{"formula": "Ba2Sc2Ag2Te5Se", "sg": "Amm2", "xc": "r2SCAN", "formation energy [eV/atom]": -1.40}
{"formula": "Sr2LaTaO6", "sg": "R-3", "xc": "MACE-MPA-0 (machine-learned potential)", "lowest optical phonon at the zone centre (negative if imaginary) [cm⁻¹]": 72.59}
{"formula": "Ba2 F1 N1", "sg": "R-3m", "case": "+2.4% biaxial (0001) strain at constant perpendicular cell length", "xc": "r2SCAN", "mean distance to the nearest neighbour [Å]": 2.842, "shortest distance from N to its first shell of neighbours [Å]": 2.794, "longest distance from N to its first shell of neighbours [Å]": 2.794}
{"formula": "Ba1 O1", "sg": "P63/mmc", "xc": "HSE06", "remark": "doubtful: it includes the strain energy of another functional's geometry", "energy relative to the P63mc structure [meV/atom]": -61.49}
{"formula": "Al1 As3 In4 Sb2", "sg": "R3m", "case": "biaxially strained by -1.5% in the (0001) plane", "xc": "TM", "density of states within about 0.2 eV of the Fermi level [states/eV per atom]": 0.034}
{"formula": "In1 Mg2 Nb1", "sg": "P4/mmm", "xc": "PET-OMat-S (machine-learned potential)", "lowest optical phonon at the zone centre (negative if imaginary) [cm⁻¹]": 159.1}
{"formula": "C1 N1 P2 V4", "sg": "P-3m1", "xc": "HSE06", "remark": "doubtful: it includes the strain energy of another functional's geometry", "formation energy [eV/atom]": -0.89}
{"formula": "GaAl3AsSb3", "sg": "P3m1", "case": "+2.4% uniaxial strain along [0001], other dimensions held", "xc": "PET-OMAD-S (machine-learned potential)", "remark": "without LO-TO splitting", "highest zone-center phonon [cm-1]": 326}
{"formula": "Cu1 Ge1 Hg1 Na1 S1 Se3", "sg": "P1", "case": "in the unit cell of NaCuHgSnSSe3", "xc": "TASK", "calculated band gap [eV]": 0.50}
{"formula": "Ga1 Ge1 Ta2", "sg": "R3m", "xc": "rev-vdW-DF2", "formation energy [eV/atom]": -0.01}
{"formula": "Ir1 Nb1 Pb1", "sg": "F-43m", "xc": "r2SCAN", "remark": "without LO-TO splitting", "highest zone-center phonon [cm-1]": 180}
{"formula": "In2 Rh1 Y1", "sg": "Cmcm", "case": "biaxially strained by -0.8% in the (100) plane", "xc": "HSE06", "remark": "without LO-TO splitting", "highest zone-center phonon [cm-1]": 179}